At the PBEsol level, a neutral Zn interstitial in Zr8ZnN4 (P-1) (26-atom cell) (remark: doubtful: it relaxed to a cell whose proportions differ from the given one's by over 8%) shows a density of states within about 0.4 eV of the Fermi energy of 0.498 states/eV per atom.
According to r²SCAN, LaRhP (No. 194) has a density of states within about 0.4 eV of the Fermi energy of 0.753 states/eV per atom.
At the PBEsol level, palladium incorporated on the copper sublattice in AuCu2InSn4 (No. 164) (1 in 8) shows a density of states within about 0.4 eV of the Fermi energy of 0.420 states/eV per atom.
At the LDA level, palladium incorporated on the zinc sublattice in tetragonal spinel ZnV2O4 (1 in 4) (remark: not the ground state) shows a density of states within about 0.4 eV of the Fermi energy of 0.716 states/eV per atom, a spin polarization ratio near the Fermi energy of 71.64 %, a net spin magnetisation per cell of 13.27 μ_B and a maximum atom-resolved spin moment of 1.624 μ_B.
According to PBEsol, Pd2Ni3GeSi3 (No. 38) has a density of states within about 0.4 eV of the Fermi energy of 0.356 states/eV per atom.
At the HSE06 level, CuIn4AlO8 (F-43m) shows a density of states within about 0.4 eV of the Fermi energy of 0.332 states/eV per atom and a maximum atom-resolved spin moment of 0.047 μ_B.
At the r²SCAN level, a neutral Al vacancy (site 1 of 5) in Ru2Cu3Al10 (P-1) (30-atom cell) shows a density of states within about 0.4 eV of the Fermi energy of 0.415 states/eV per atom.
According to r²SCAN, ruthenium incorporated on the iridium sublattice in Sc2Ir (No. 227) (1 in 8) has a density of states within about 0.4 eV of the Fermi energy of 0.779 states/eV per atom.
According to r²SCAN, hafnium dodecaboride (No. 225) has a density of states within about 0.4 eV of the Fermi energy of 0.097 states/eV per atom.
According to LDA, Zr8C3N2 (No. 12) has a density of states within about 0.4 eV of the Fermi energy of 0.413 states/eV per atom.
At the r²SCAN+SOC level, molybdenum incorporated on the iridium sublattice (site 2 of 2) in TaIr (No. 51) (1 in 12) (remark: doubtful: the cell, or its vacuum, may be too small for this result) shows a density of states within about 0.4 eV of the Fermi energy of 0.689 states/eV per atom.
According to PBEsol, Ti2Co (No. 139) (remark: doubtful: it relaxed to a cell whose proportions differ from the given one's by over 8%) has a density of states within about 0.4 eV of the Fermi energy of 1.021 states/eV per atom, a spin polarization ratio near the Fermi energy of 0.87 % and a maximum atom-resolved spin moment of 0.300 μ_B.
At the HSE06 level, ScZrFeSiGe (No. 8) shows a density of states within about 0.4 eV of the Fermi energy of 0.436 states/eV per atom and a ΔE_mix vs. C2/m ScZrFeGe2 and C2/m ScZrFeSi2 of 0.096 meV atom⁻¹.
According to N12, copper incorporated on the iron sublattice in Ta3W2Fe (No. 123) (1 in 4) has a density of states within about 0.4 eV of the Fermi energy of 0.749 states/eV per atom, a spin polarization ratio near the Fermi energy of 8.11 %, a net spin magnetisation per cell of 1.121 μ_B and a maximum atom-resolved spin moment of 0.787 μ_B.
At the AM05 level, a neutral carbon vacancy (next to 1 C) in disilicon carbide (No. 10) (24-atom cell) shows a density of states within about 0.4 eV of the Fermi energy of 0.200 states/eV per atom.
At the MS-B86bl level, neutral selenium on the tellurium site in TiPtSe3Te (No. 156) (24-atom cell) shows a density of states within about 0.4 eV of the Fermi energy of 0.385 states/eV per atom.